DFT-PBEsol predicts that Ba4Tl3InAs4 (space group Cm) has a transverse speed of sound in a polycrystal of 1.740 km/s and an elastic Debye temperature of 180.3 K. PET-MAD-S 1.6 (machine-learned potential) predicts that RbScTeSe (space group P1) has a transverse speed of sound in a polycrystal of 2.257 km/s and an elastic Debye temperature of 237.5 K. Stillinger-Weber (force field) predicts that ordered Hg0.25Zn0.75Se0.25Te0.5S0.25 (space group Pm) has a transverse speed of sound in a polycrystal of 2.113 km/s and an elastic Debye temperature of 238.6 K. BEEF-vdW gives ScSb2S4Br (space group C2/m) a transverse speed of sound in a polycrystal of 2.087 km/s and an elastic Debye temperature of 232.7 K.